At the r²SCAN level, orthorhombic Sc2YN3(001) in Cmcm, #63 (film thickness 9.3 Å) shows a VBM depth below vacuum of 3.4 eV.